Computed values

alpha-quartz silicon dioxide (space group P3221), Hf-on-Si substitution adjacent to interstitial O, charge -2, atom: O with 1 Si at 1.70 Å and 1 Hf at 2.01 Å, part of the defect; r2SCAN ΔSCF (remark: such values missed their lab check); O 1s core-level binding energy shift from the defect-free crystal -4.40 eV; initial-state component of the oxygen 1s XPS chemical shift, referenced to the defect-free host -3.49 eV; screening contribution to the O 1s binding-energy shift with respect to the pristine crystal -0.91 eV
InGaZnO4 (amorphous, low density, 5.53 g/cm³), O atom (of a hydroxyl; neighbours Zn at 1.96 Å (which has 5 O), In at 2.12 Å (4 O); H at 0.967 Å; 0.97 Å from the defect) at interstitial H (charge -1; as a hydroxyl; nearest metals Zn at 2.4 Å, Ga at 2.5 Å, In at 2.5 Å, In at 2.8 Å and Ga at 3.2 Å); r2SCAN ΔSCF (remark: a learned potential made the glass; metals trap two of the electrons, and in HSE06 such forms are almost never as stable as charge +1; includes a lasting rearrangement of the glass; without the cell's charged background, about 0.2 eV higher per unit of positive charge); ΔBE(O 1s) relative to the O mean in the defect-free film 0.99 eV